Simulation summary

Calculations on Lu3PdNi2 (P4/mmm) (-2% biaxial strain in the (100) plane) with WC yield a density of states N(E) averaged over approximately EF ± 0.2 eV of 0.602 states/eV per atom.
Calculations on Mn₂CoMg intermetallic (F4̄3m, #216) with r2SCAN+rVV10 (remark: not the ground state) yield a density of states N(E) averaged over approximately EF ± 0.2 eV of 1.095 states/eV per atom, a Fermi-surface average of vF of 2.418 10⁵ m/s, a spin polarization P close to the Fermi level of -66.73 % and a maximum local spin moment of 3.759 μB.
With GGA-PBEsol, we obtain for ZrTi₂V intermetallic (P4/mmm, #123) a density of states N(E) averaged over approximately EF ± 0.2 eV of 1.588 states/eV per atom and a Fermi-surface average of vF of 2.665 10⁵ m/s.
Calculations on Al₂InNSb₂ (Cm, #8) with GGA-PBEsol yield a density of states N(E) averaged over approximately EF ± 0.2 eV of 0.252 states/eV per atom.
With GGA-PBEsol, we obtain for the dysprosium zinc silicide DyZnSi (P6̄m2, #187) a density of states N(E) averaged over approximately EF ± 0.2 eV of 2.604 states/eV per atom, a Fermi-surface average of vF of 1.029 10⁵ m/s, a spin polarization P close to the Fermi level of -84.17 % and a maximum local spin moment of 4.775 μB.
Calculations on Hf₄InBi intermetallic (Cmmm, #65) with HSE yield a density of states N(E) averaged over approximately EF ± 0.2 eV of 0.292 states/eV per atom.
Calculations on Zr2VGe6 (C222) with HSEsol yield a density of states N(E) averaged over approximately EF ± 0.2 eV of 0.278 states/eV per atom.
With optPBE-vdW, we obtain for the zirconium niobium selenide ZrNbSe₄ (P2/m, #10) a density of states N(E) averaged over approximately EF ± 0.2 eV of 0.456 states/eV per atom.